Calculated properties

| Crystal | Symmetry | System | Theory | Remark | Result |
|---|---|---|---|---|---|
| Cs2GeBr6 | Fm-3m, #225 | - | HSE06 hybrid DFT | - | calculated band gap 2.17 eV |
| Sc3RuGa2Al3 | P31m | - | r2SCAN meta-GGA | - | lattice constant a 6.632 Å; lattice constant c 4.151 Å |
| TaPt2 | Pnma, #62 | (001)-oriented surface, 17.0 Å thick film | HSE06 hybrid DFT | - | density of states within about 0.2 eV of the Fermi level 0.353 states/eV per atom |
| Mn2CoAl | F-43m, #216 | indium on the cobalt site (In_Co), on 1 of 8 sublattice sites | r2SCAN+rVV10 | - | net spin moment of the cell 68 μB; largest spin moment on one atom 3.852 μB |
| Sn2S3 | - | isolated sheet | GGA-PBEsol | - | electron affinity 4.71 eV |
| ferroelectric LiNbO3 | R3c | Au substituting for Li, 1 in 8 | TM | doubtful: it includes the strain energy of another functional's geometry | substitution energy 5.50 eV |
| YScPt | P-62m, #189 | - | PET-OMAD-S (machine-learned potential) | - | bulk modulus 92 GPa |
| Cr | Im-3m | Pt substituting for Cr, 1 in 32 | optB86b-vdW | doubtful: the run may have ended in a false, metastable or unconverged electronic or spin state | density of states within about 0.4 eV of the Fermi level 0.893 states/eV per atom; net spin moment of the cell 0.001 μB; largest spin moment on one atom 0.000 μB |